Calculated properties

1. uncharged aqueous species [Pb(C₂H₃O₂)₂(H₂O)], roughly square pyramidal, singlet, ligand bound by 4 carboxyl O; ligand, in any protonation state: acetate: B3LYP-D4/C-PCM with no outer waters length of the shortest bond between Pb and a carboxyl O of the ligand 2.400 Å, maximum Pb–O(carboxyl) bond distance 2.758 Å, Pb–O(water) bond distance 2.622 Å
2. interstitial Ru in amorphous GeSe, net charge +3, Fermi energy at midgap, cell average over ground-state sites: r2SCAN+rVV10 on r2SCAN geometries (remark: not checked against measurements; a learned potential made the glass; charge or spin leaves the guest in some cells) incorporation energy with respect to bulk Ru 0.53 eV, E_sol (ref. free Ru atom) -6.14 eV
3. sapphire (alumina), As substituting for Al, N↑ − N↓ equivalent to 1 μB at q = +1 and 0 μB at q = 0: DFT-r2SCAN (remark: one charge is never the lowest (negative U); such barriers missed their lab check, and real ones can be far lower) classical electron capture barrier at charge +1 from the configuration coordinate diagram 1.31 eV, ΔE_b for e⁻ capture (Marcus), initial charge state +1 1.65 eV, classical activation energy for hole capture at charge 0, from the CC diagram 0.45 eV, hole capture barrier from Marcus theory (initial charge state 0) 0.27 eV
4. polar orthorhombic hafnium oxide in Pca2₁, Sr substituting for Hf, N↑ − N↓ equivalent to 0 μB at q = 0 and 1 μB at q = -1: DFT-HSE06 (remark: one charge is never the lowest (negative U)) mass-weighted lattice relaxation ΔQ between the 0 and -1 charge states 6.86 amu^½ Å, peak atomic displacement for the 0/-1 charge-state pair 0.48 Å
5. a-InZnO (In:Zn = 5:1), O atom (bonded to 3 In; 3.93 Å from the defect) at an O vacancy (charge +2; the missing O was bonded to 4 In; nearest metals In at 2.0 Å, In at 2.5 Å, In at 2.9 Å, In at 3.0 Å and Zn at 3.2 Å): HSE06 on r2SCAN geometries (remark: such values missed their lab check; a learned potential made the glass; includes a lasting rearrangement of the glass) electric quadrupole coupling constant C_Q of the O-17 nucleus 4.32 MHz
6. MoP in P-6m2, free-standing 0.65 nm thick (11-20) film, 4 atomic layers, with 5.6 N atoms/nm² adsorbed in an ordered layer on the top face, 300 K, current along [1-100]: RPBE on rescaled r2SCAN geometries (remark: not checked against measurements; functionals differ widely on its moments) width-normalized ballistic conductance at ΔE_F = -0.2 eV 3.27 G₀/nm, width-normalized ballistic conductance at ΔE_F = -0.1 eV 3.29 G₀/nm, width-normalized ballistic conductance at ΔE_F = +0.1 eV 3.15 G₀/nm, width-normalized ballistic conductance at ΔE_F = +0.2 eV 3.62 G₀/nm
7. wurtzite AlN in P63mc, Li on Al's site next to Si on Al's site, charge 0, C1 symmetry, local vibrational mode: the highest of 2, mainly a stretch of N-Si: PBEsol at r2SCAN's lattice (remark: may lie within the host's longitudinal optical band) vibrational frequency in the harmonic approximation 906 cm⁻¹
8. the reactant complex of the gas-phase protolysis Mo(NH2)Cl3 + NH3 → Mo(NH2)2Cl2 + HCl, triplet: PW6B95-D3(BJ)//ωB97X-D3(BJ) (remark: not checked against measurements) 298 K enthalpy referenced to the isolated reactants -112.3 kJ/mol
9. bare GaN(10-10), Al atom (in C2H5Al; bonded to C, and to 2 N and Ga of the surface) of reacted AlEt3 (split into C2H5Al (on Ga and N) and 2 × C2H5 (on Ga)), coverage 1.01 per nm²: r2SCAN ΔSCF on r2SCAN+rVV10 geometries (remark: not checked against measurements; other products may be lower) aluminum 2p3/2 binding energy minus that of aluminum bonded to 3 carbon atoms in gaseous AlEt3 0.22 eV, initial-state part of the Al 2p3/2 shift (relative to Al bonded to 3 C in gaseous AlEt3) 1.90 eV, final-state (screening) part of the Al 2p3/2 shift (relative to Al bonded to 3 C in gaseous AlEt3) -1.68 eV
10. ferroelectric LiNbO3 in R3c, Fe on Li's site: DFT-r2SCAN (remark: this charge state isn't settled) Bader charge of the Fe atom in charge state +5 2.01 e
11. cubic yttrium oxide, Si substituting for Y next to a vacant O site, charge +2, spin 1/2, on the Y site with 6 O at a mean 2.28 Å, about C1 symmetry, nucleus: Y with 5 O at 2.19 to 2.41 Å, 4.08 Å from the atom with the most spin: r2SCAN on HSE06 geometries (remark: hardly checked against measurements for such a metal; the orbital term is left out, and may be large; the isotropic part lacks core polarization) isotropic hyperfine constant a of yttrium-89 -81.9 MHz, ⁸⁹Y dipolar hyperfine coupling constant T (A∥ = A_iso + 2T) -5.76 MHz
12. cubic indium arsenide in F-43m, uniaxial tension along [111] superimposed on a constant hydrostatic pressure of 8 GPa, other stress components relaxed, stress and strain relative to the hydrostatic state: DFT-r2SCAN length of the most stretched In–As bond at 27.5% tensile strain 2.984 Å, length of the most stretched In–As bond at 30% tensile strain 3.001 Å
13. Ce in place of Zr at the 180° domain wall on (010) in polar orthorhombic (Pca21) ZrO2, with the tetragonal pattern reversed and the polar layers in register, which is locally Pbca, charge 0, defect at (0, 0, 0) of the non-polar parent's cell, one defect per 54 Å² of wall, wall moving with oxygen crossing the cation plane: LDA on r2SCAN+rVV10 geometries (remark: not checked against measurements) activation energy for the domain wall to step through the defect (easier direction) 0.741 eV, E_b (wall step through the defect, harder direction) 0.784 eV, overall migration barrier of the domain wall past the defect in the easier direction 0.773 eV, maximum cumulative energy rise as the domain wall passes the defect, harder direction 0.784 eV, activation energy for motion of an equal area of pristine domain wall 0.690 eV
14. C at an interstitial site near the interface between (0001)-oriented 4H-SiC and its Al₂O₃ overlayer, C-face (000-1) 4H-SiC/a-Al₂O₃ interface 2, 1.7 Å into the Al₂O₃, 1 Al + 2 O bonds when charged 0, 2 Al + 1 O bonds when charged -4: HISS (remark: one site in one model; the glass itself may hold the carrier; includes a wider rearrangement of the stack; involves a charge that breaks a bond of the interface's own; the defect moves or rebonds away from this site; not converged with the cell's size; the same calculation in HSE06 missed its lab check) ε(-2/-4) − E_VBM, 4H-SiC 2.98 eV
15. Cu in Fm-3m, cleavage through a sheet of Al on Cu sites in the (111) plane, 2.01 Al per nm² or 1 per 9 primitive cells of the plane, neutral cell, cut between atomic planes 2.06 Å apart, with Al on the relaxed surface after cleaving: DFT-r2SCAN workfunction (of the face with Al) 4.86 eV
16. amorphous HfO₂ capacitor with Ti₃AlC(001) electrodes, C atom (bonded to 6 Ti at 2.07 to 2.12 Å; 2.9 Å from the defect's centre; 2.0 Å into the electrode from the electrode's outer plane) at interstitial H (4.0 Å into the electrode from the electrode's outer plane) in a stack: PBEsol ΔSCF on r2SCAN geometries (remark: atoms' shifts narrowly missed their lab check; one small model of the interface; the stack's own moments are left out) C 1s core-electron binding energy (CEBE) from the Fermi level, with one-line calibration to experiment 282.52 eV, C 1s binding energy shift with respect to the average peak position within the electrode without the defect 0.07 eV, initial-state component of the C 1s binding-energy shift, referenced to the average peak position inside the electrode in the defect-free structure 0.08 eV, final-state contribution to the C 1s core-level shift relative to the mean line inside the electrode without the defect -0.01 eV
17. ScF₃ (100) facet at its site of sixfold coordination, reaction Sc(Me2amd)2* + F* + H(Me2amd)(g) → Sc(Me2amd)3* + HF(g) (Me2amd = N,N'-dimethylacetamidinate) at a top Sc atom (originally bonded to 6 F), 1.62 nm² supercell: RPBE//r2SCAN+rVV10 (remark: not checked against measurements; a state may be metastable) ligand uptake energy (negative = exothermic) 2.19 eV
18. a single Nb adatom at a close-packed step of Mo(110): DFT-PBEsol (remark: the same calculation in r2SCAN+rVV10 missed its lab check on metal adatoms) E_ads(step foot) relative to the gas-phase atom (negative = exothermic) -7.681 eV
19. ordered Hf₀.₅Zr₀.₅O₂ in Pc, F substituting for O next to Sr substituting for Hf, polar orthorhombic phase, Hf and Zr in alternate (001) planes, charge -1, on the O site with 2 Hf at 2.04 to 2.13 Å and 1 Zr at 2.17 Å, atom: Sr with 1 F at 2.26 Å and 7 O at 2.31 to 3.08 Å, part of the defect: PBEsol ΔSCF on r2SCAN geometries (remark: such values missed their lab check, which had only other elements) Sr 3d BE shift referenced to the strontium-on-hafnium defect with charge -2 0.41 eV
20. alpha-quartz silica in P3₂21, Hg substituting for Si, charge -1, spin 1/2, about C2 symmetry, nucleus: Si with 4 O at 1.59 to 1.63 Å, 3.21 Å from the atom with the most spin, mean of 2 alike: DD-PBE0 on HSE06 geometries (remark: the isotropic part lacks core polarization) Si-29 contact hyperfine constant 7.80 MHz, ²⁹Si anisotropic HFCC A_aniso (A∥ = A_iso + 2A_aniso) -0.75 MHz
21. HfO₂ (amorphous) on WSe₂ (monolayer), O atom (bonded to 3 Hf at 2.07 to 2.19 Å; 4.1 Å from the defect's centre; 3.0 Å into the amorphous HfO2 from the interface) at an O vacancy (charge +2; 1.5 Å into the amorphous HfO2 from the interface) in a stack: HSE06 ΔSCF on HSE06+D3(BJ) geometries (remark: atoms' shifts narrowly missed their lab check; one small model of the interface; includes a wider rearrangement of the stack) core-level shift (CLS) of O 1s from its mean binding energy inside the pristine (defect-free) amorphous HfO₂ 0.15 eV
22. bixbyite In2O3 in Ia-3, Se on O's site, charge +1, spin 1/2, about C1 symmetry, nucleus: In with 5 O at 2.09 to 2.24 Å and 1 Se at 2.90 Å, 2.9 Å from the atom with the most spin: PBEsol on HSE06 geometries (remark: this charge is never the stable one; the isotropic part lacks core polarization) A_iso(¹¹⁵In) 109 MHz, anisotropic ¹¹⁵In hyperfine interaction constant b (A∥ = a + 2b) 11.7 MHz
23. reaction Pt(CH3)3(Cp)* → Pt(CH3)3* + (Cp)* on Pt(111): harmonic transition-state theory on rev-vdW-DF2 (remark: this method missed its lab check on barriers; only an estimate, as no saddle converged) log10(k_f/s⁻¹) at 200 °C 7.5, log10(k_f/s⁻¹) at 300 °C 8.5, log10(k_f/s⁻¹) at 400 °C 9.1, log10 of the reverse rate constant in s⁻¹ at 300 °C, per site at unit coverages -12.1, log10 of the reaction probability per gas-surface collision at 300 °C 0.0
24. clean silver (111) surface, ordered monolayer of the sulfonic acid C18H38O3S (R-SO3H → RSO3* + ½ H2, R = octadecyl): rev-vdW-DF2 (remark: this kind of calculation missed its lab check) most favourable monolayer density in terms of energy per molecule (of 3.47, 3.97 and 4.63) 4.63 molecules/nm²
25. Nb impurity at the (10-13) symmetric tilt boundary with [1-210] tilt axis in hexagonal close-packed Ru, solute on the roomiest Ru site, 0.67 nm² of boundary per solute atom: DFT-r2SCAN (remark: this method missed its lab check) E_seg vs. substitutional solute in bulk Ru (E_seg < 0: segregation favored) -0.59 eV
26. bilayer of GaSe-type Ga2SSe (S-Ga-Ga-Se from the bottom) on GaS midway between AbbA BccB and AbbA CaaC stacking, registry given bottom first, anions in caps, strained to a shared lattice constant a: HSE06-D3(BJ) on r2SCAN+rVV10 geometries (remark: not checked against measurements; sensitive to the layer spacing, which this method didn't relax) relative stacking energy (AbbA BccB set to zero) 19.32 meV per unit cell
27. bare W(110), one impact of a neutral 50 eV Ar atom, incident at 75° from the normal, on a line that passes 1.83 Å from W at the top and 1.43 Å from W at the top, slab at 0 K, depths below the host's highest atom, negative above it: r2SCAN molecular dynamics (remark: one trajectory, not a mean) slab KE at t = 25.9 fs 0.00 eV, slab KE at t = 30.1 fs 0.00 eV, slab KE at t = 63.9 fs 0.05 eV, slab KE at t = 78.6 fs 0.29 eV, slab KE at t = 89.9 fs 0.48 eV, slab KE at t = 119.6 fs 0.26 eV
28. gaseous SiCl, name: chlorosilylidyne radical: G0W0@ωB97X-D3(BJ)//ωB97X-D3(BJ) (remark: not checked against measurements) electron binding energy of occupied level 1, numbered downward from the highest with degenerate levels taken together 7.5 eV, electron binding energy of occupied level 2, numbered downward from the highest with degenerate levels taken together 11.3 eV, electron binding energy of occupied level 3, numbered downward from the highest with degenerate levels taken together 12.0 eV, electron binding energy of occupied level 4, numbered downward from the highest with degenerate levels taken together 12.5 eV, electron binding energy of occupied level 5, numbered downward from the highest with degenerate levels taken together 12.8 eV, electron binding energy of occupied level 6, numbered downward from the highest with degenerate levels taken together 16.0 eV
29. TaN(10-11) surface reaction Ta(CH₃)(NH)Cl* → Ta(CH₃)(NH)* + Cl* (ε phase, N-terminated slab): optB88-vdW//rev-vdW-DF2 (remark: this method puts whole depositions too far uphill) reaction energy for separately adsorbed reactants and products 0.24 eV
30. a-InGaZnO (In:Ga:Zn = 3:2:1), O atom (bonded to 2 In and 2 Ga at 1.88 to 2.45 Å), non-defective cell, melt-quench realization 4: LAK on r2SCAN geometries (remark: such values missed their lab check; a learned potential made the glass) electric quadrupole coupling constant C_Q of the O-17 nucleus 2.48 MHz
31. near-interfacial V_Ge center in a HfO₂-on-Ge(001) stack, Ge region, 3.2 Å from its upper (001) boundary with HfO₂ (interface no. 1), 4 Ge in the site's first coordination shell: DFT-HSE06 (remark: one site in one model; this method missed its lab check) isotropic HFCC (73Ge) of the atom with the largest spin population, charge state +3 -56.2 MHz
32. cubic ordered ZnSe₀.₂₅S₀.₇₅ in P-43m, C at an interstitial site, ordered alloy: DFT-r2SCAN (remark: the spin is unsure; a lower state may be missing) no. of unpaired e⁻ (charge +2) 0.0, no. of unpaired e⁻ (charge +1) 1, no. of unpaired e⁻ (charge 0) 2, no. of unpaired e⁻ (charge -1) 1, C local moment for q = +1 (PAW sphere) 0.19 μB, C local moment for q = 0 (PAW sphere) 0.60 μB